We ran r2SCAN on η-AuSn4 in Ccce and found that its interband ε2 (0.5 eV) is 99, its interband ε2 (0.75 eV) is 78, its interband ε2 (1 eV) is 78, its interband ε2 (1.25 eV) is 59, its interband ε2 (1.5 eV) is 52 and its interband ε2 (2 eV) is 37. When VRh3 in P63/mmc is calculated with r2SCAN, the interband ε2 (0.5 eV) is 52, the interband ε2 (0.75 eV) is 46, the interband ε2 (1 eV) is 42, the interband ε2 (1.25 eV) is 45, the interband ε2 (1.5 eV) is 63 and the interband ε2 (2 eV) is 75. When RhYZr2 in P4mm, tetragonal is calculated with r2SCAN, the interband ε2 (3 eV) is 11 and the interband ε2 (5 eV) is 8.9. When As3Ca2GaPt7 in I-4m2, tetragonal is calculated with r2SCAN, the interband ε2 (0.5 eV) is 40, the interband ε2 (0.75 eV) is 33, the interband ε2 (1 eV) is 40, the interband ε2 (1.25 eV) is 33, the interband ε2 (1.5 eV) is 30 and the interband ε2 (2 eV) is 21. When GaPt2Sn3Sr2 in Cm, monoclinic is calculated with r2SCAN, the interband ε2 (0.5 eV) is 44, the interband ε2 (0.75 eV) is 34, the interband ε2 (1 eV) is 25, the interband ε2 (1.25 eV) is 19, the interband ε2 (1.5 eV) is 15 and the interband ε2 (2 eV) is 14. We ran r2SCAN on Co3FeZr4 in I4/mmm, tetragonal and found that its interband ε2 (3 eV) is 17 and its interband ε2 (5 eV) is 12. We ran r2SCAN on La12Ru6In in Im-3 and found that its interband ε2 (0.5 eV) is 75, its interband ε2 (0.75 eV) is 49, its interband ε2 (1 eV) is 34, its interband ε2 (1.25 eV) is 32, its interband ε2 (1.5 eV) is 31 and its interband ε2 (2 eV) is 24. When CaGe2Ir4 in P42/mnm, tetragonal is calculated with r2SCAN, the interband ε2 (3 eV) is 18 and the interband ε2 (5 eV) is 7.5. We ran r2SCAN on CaHf4Pd5 in P4/mmm, tetragonal and found that its interband ε2 (3 eV) is 5.1 and its interband ε2 (5 eV) is 11. We ran r²SCAN+rVV10 on Ag2InSe4Sr in I-42m, tetragonal and found that its interband ε2 (0.5 eV) is 0.57, its interband ε2 (0.75 eV) is 1.7, its interband ε2 (1 eV) is 1.1, its interband ε2 (1.25 eV) is 1.3, its interband ε2 (1.5 eV) is 1.2 and its interband ε2 (2 eV) is 2.0. We ran r2SCAN on ZrNbBi in I4/mmm and found that its interband ε2 (0.5 eV) is 41, its interband ε2 (0.75 eV) is 30, its interband ε2 (1 eV) is 31, its interband ε2 (1.25 eV) is 30, its interband ε2 (1.5 eV) is 23 and its interband ε2 (2 eV) is 20. When Al2PdPt in Fm-3m, cubic is calculated with r2SCAN, the interband ε2 (3 eV) is 10 and the interband ε2 (5 eV) is 5.4. When Ge2RuSc6 in P-62m, hexagonal is calculated with r2SCAN, the interband ε2 (0.5 eV) is 36, the interband ε2 (0.75 eV) is 45, the interband ε2 (1 eV) is 36, the interband ε2 (1.25 eV) is 34, the interband ε2 (1.5 eV) is 21 and the interband ε2 (2 eV) is 13. When Bi3Cs2 in Fmmm, orthorhombic is calculated with r²SCAN+rVV10, the interband ε2 (3 eV) is 8.1 and the interband ε2 (5 eV) is 4.0. We ran r2SCAN on HfZrCTe in R3m and found that its interband ε2 (3 eV) is 12 and its interband ε2 (5 eV) is 11. We ran r²SCAN+rVV10 on La5NSe4 in I4/mmm and found that its interband ε2 (0.5 eV) is 24, its interband ε2 (0.75 eV) is 14, its interband ε2 (1 eV) is 13, its interband ε2 (1.25 eV) is 5.6, its interband ε2 (1.5 eV) is 2.8 and its interband ε2 (2 eV) is 1.7. When Mg8PdPt2 in Immm, orthorhombic is calculated with r2SCAN, the interband ε2 (0.5 eV) is 100, the interband ε2 (0.75 eV) is 61, the interband ε2 (1 eV) is 38, the interband ε2 (1.25 eV) is 22, the interband ε2 (1.5 eV) is 16 and the interband ε2 (2 eV) is 7.4. When NbNi2Se2Te in P21/m, monoclinic is calculated with r²SCAN+rVV10, the interband ε2 (0.5 eV) is 24, the interband ε2 (0.75 eV) is 13, the interband ε2 (1 eV) is 10, the interband ε2 (1.25 eV) is 11, the interband ε2 (1.5 eV) is 13 and the interband ε2 (2 eV) is 12. When CaGa4Pt2Y in Amm2, orthorhombic is calculated with r2SCAN, the interband ε2 (3 eV) is 11 and the interband ε2 (5 eV) is 8.7. When SrAg4In2Al in R-3m is calculated with r2SCAN, the interband ε2 (0.5 eV) is 46, the interband ε2 (0.75 eV) is 35, the interband ε2 (1 eV) is 33, the interband ε2 (1.25 eV) is 32, the interband ε2 (1.5 eV) is 27 and the interband ε2 (2 eV) is 20. We ran r2SCAN on Ag3AuY4 in P4/mmm, tetragonal and found that its interband ε2 (0.5 eV) is 56, its interband ε2 (0.75 eV) is 52, its interband ε2 (1 eV) is 24, its interband ε2 (1.25 eV) is 10, its interband ε2 (1.5 eV) is 6.4 and its interband ε2 (2 eV) is 5.6. When Nb2Pt3Rh3 in Pmmm, orthorhombic is calculated with r2SCAN, the interband ε2 (3 eV) is 39 and the interband ε2 (5 eV) is 8.3. When Hf2PdPt3 in Pmc21 is calculated with r2SCAN, the interband ε2 (0.5 eV) is 44, the interband ε2 (0.75 eV) is 38, the interband ε2 (1 eV) is 37, the interband ε2 (1.25 eV) is 32, the interband ε2 (1.5 eV) is 31 and the interband ε2 (2 eV) is 23. When AlPdTe2 in R3m, rhombohedral is calculated with r²SCAN+rVV10, the interband ε2 (3 eV) is 8.3 and the interband ε2 (5 eV) is 8.6.